Calculated properties

crystal, system, functional, remark, result
Cr lattice diffusion in face-centred cubic Au, -, r²SCAN, this method missed its lab check, energy of the substitutional Cr above the most stable state of Cr there 0.00 eV; energy of the pair of substitutional Cr and a vacancy on Au sites above the most stable state of Cr there 0.42 eV
initially clean W(110) after adsorption of 1.2 O atoms per nm², "reaction H2O(g) → O(surface) + H2(g), 0.85 nm² surface cell", r2SCAN+rVV10, this method missed its lab check, mean reaction energy (from zero up to this coverage) -2.01 eV